Computed values

We ran r2SCAN meta-GGA on NiSiGe [P4/nmm] (1 + 1 superlattice) and found that its DOS near E_F (about ±0.4 eV) is 0.297 states/eV per atom.
When ordered YSn0.5Ge0.5 [No. 38] (3 + 3 superlattice) is calculated with DFT (PBEsol), the heat of formation is -0.89 eV atom⁻¹.
We ran DFT (PBEsol) on Ag2 Fe1 Hf1 Zn2 [No. 44] (1 + 1 superlattice) and found that its density is 10.29 g/cm3, its mean nearest-neighbor separation is 2.645 Å, its cell length a is 5.004 Å, its lattice parameter b is 5.265 Å, its lattice constant c is 7.114 Å and its average distance d_avg from Zn to the 6 nearest atoms is 2.529 Å.
We ran r2SCAN meta-GGA on NbMoN [P4/nmm] and found that its density is 9.030 g/cm3, its mean nearest-neighbor separation is 2.172 Å, its cell length a is 3.090 Å, its lattice constant c is 7.814 Å and its average Mo nearest-neighbor distance is 2.156 Å. As measured, it has a = 3.095, c = 7.799 Å.
When chalcopyrite MgSiAs2 [No. 122] is calculated with r2SCAN+D4, the average electron effective mass is 0.34 m_0.
We ran DFT (PBEsol) on Sn1 Ti3 [No. 63] and found that its V/N is 17.3 Å3/atom.
When Ge4 La2 Ni1 Pt1 [No. 12] (2 + 2 superlattice) is calculated with HSEsol, the DOS near E_F (about ±0.4 eV) is 0.329 states/eV per atom.
When Ag1 Cu1 Ir1 Nb1 [No. 47] is calculated with DFT (PBEsol), the DOS near E_F (about ±0.4 eV) is 0.817 states/eV per atom.